compound  symmetry  method  net moment [μB per atom]
CaOs2B2  Fdd2  r2SCAN meta-GGA  0.00